With r2SCAN+rVV10, we obtain for strontium zinc telluride (SrZn$_2$Te$_3$) (Cc) a K$_0$ of 36 GPa.
With r2SCAN+rVV10, we obtain for Bi$_{24}$RuAs$_7$S$_{48}$ (P1) a K$_0$ of 27 GPa.
Calculations on Ba$_2$Cd$_2$(PO$_4$)$_2$(TeO$_3$) (P2$_1$/c) with r²SCAN yield a K$_0$ of 54 GPa.
Calculations on Mg4Mo3O12 (Pnma) with r2SCAN+U yield a K$_0$ of 99 GPa.
With r2SCAN+U, we obtain for Y16TiMo15O48 (P-1) a K$_0$ of 186 GPa.
Calculations on hcp Cd with PBEsol yield a K$_0$ of 58 GPa. When it is measured, the bulk modulus is 46.74 GPa (hexagonal close-packed).
Calculations on scandium hafnium nitride (ScHf$_5$N$_5$) (C2/m) with r2SCAN+rVV10 yield a K$_0$ of 245 GPa.
With r²SCAN, we obtain for ScIn2Sn (P4/mmm) a K$_0$ of 65 GPa.
With r²SCAN, we obtain for the Sc-Mg-Ir compound Sc$_3$MgIr$_4$ (Im$\bar{3}$m) a K$_0$ of 174 GPa.
With r²SCAN, we obtain for hafnium zirconium carbide (HfZr$_2$C$_3$) (P$\bar{3}$m1) a K$_0$ of 235 GPa.
Calculations on rubidium aluminum oxide (RbAlO$_2$) (Pbca) with r²SCAN yield a K$_0$ of 74 GPa.
Calculations on titanium iron cobalt silicide (TiFeCo$_4$Si$_2$) (P4/mmm) with r²SCAN yield a K$_0$ of 223 GPa.
With r²SCAN, we obtain for ordered ScMg$_{1.5}$Hg$_{1.5}$ (R3m) a K$_0$ of 68 GPa.
Calculations on Pb$_6$GeO$_8$ (F$\bar{4}$3m) with r2SCAN+rVV10 yield a K$_0$ of 36 GPa.
With r2SCAN+rVV10, we obtain for ScInSe3 (Cmc21) a K$_0$ of 34 GPa.
Calculations on HgIn$_4$Sb$_4$Te (R3m) with r²SCAN yield a K$_0$ of 42 GPa.